Calculated properties

hybrid DFT (HSE06) run on TlZnCl3 (space group C2/m), (001) surface, 14.6 Å film finished: E_surf = 0.04 J/m²
DFT (LDA) run on YbHg2 (space group P6/mmm), (10-11)-oriented surface, film 10.6 angstroms in thickness (remark: doubtful: it includes the strain energy of another functional's geometry) finished: E_surf = 0.84 J/m²
DFT-PBEsol run on SrCrMn2F8 (space group Cmmm), (010) surface, 11.1 Å film (remark: not the ground state) finished: E_surf = 0.29 J/m²
DFT (r2SCAN) run on Ti2RuSi2 (space group P4/mbm), (100)-oriented surface, film 6.1 angstroms in thickness finished: E_surf = 2.40 J/m²